{"formula": "Ge2HfO16Si4Sn", "sg": "C2, monoclinic", "xc": "PBEsol", "remark": "doubtful: it includes the strain energy of another functional's geometry", "ΔH_mix relative to SnGeSi2O8 (C2) and HfGeSi2O8 (C2) [meV per atom]": 0.654}